With r2SCAN, we obtain for AuCuBa2 [Pmc21, #26] a phonon energy below which half of the resistivity at 77 K lies of 7.0 meV.
With r2SCAN, we obtain for CaZrNi2As2 [P63/mmc] a phonon energy below which half of the resistivity at 77 K lies of 11 meV.
With r2SCAN, we obtain for LiLaGe2 [Pnma] a phonon energy below which half of the resistivity at 77 K lies of 14 meV.
With r2SCAN, we obtain for NiHoSi2 [Cmcm, #63] a phonon energy below which half of the resistivity at 77 K lies of 14 meV.
With PBEsol + spin-orbit coupling, we obtain for YPdAuSi2 [I-4m2] a phonon energy below which half of the resistivity at 77 K lies of 12 meV.
Calculations on BaAuSn3 [I4mm] with r2SCAN yield a phonon energy below which half of the resistivity at 77 K lies of 7.8 meV.
Calculations on Ir2La [Fd-3m, #227] with PBEsol + spin-orbit coupling yield a phonon energy below which half of the resistivity at 77 K lies of 10 meV.
With r2SCAN, we obtain for InAu2Ho2 [P4/mbm, #127] a phonon energy below which half of the resistivity at 77 K lies of 6.4 meV.
With r2SCAN, we obtain for AlB2-type tantalum diboride [P6/mmm, #191] a phonon energy below which half of the resistivity at 77 K lies of 13 meV.
Calculations on Au2CaSi2 [I4/mmm, #139] with r2SCAN yield a phonon energy below which half of the resistivity at 77 K lies of 7.3 meV.
Calculations on Ga3Ir2Ti3 [P-62m, #189] with r2SCAN yield a phonon energy below which half of the resistivity at 77 K lies of 13 meV.
With r2SCAN, we obtain for Al5Ni2La [Immm, #71] a phonon energy below which half of the resistivity at 77 K lies of 14 meV.
With r2SCAN, we obtain for CuErSb2 [P4/nmm, #129] a phonon energy below which half of the resistivity at 77 K lies of 10 meV.
With r2SCAN, we obtain for OsScGe [P-62m, #189] a phonon energy below which half of the resistivity at 77 K lies of 13 meV.
With r2SCAN, we obtain for V3GaC [Cmcm] a phonon energy below which half of the resistivity at 77 K lies of 17 meV.
Calculations on Sc5AsS5 [C2/m, #12] with r2SCAN yield a phonon energy below which half of the resistivity at 77 K lies of 22 meV.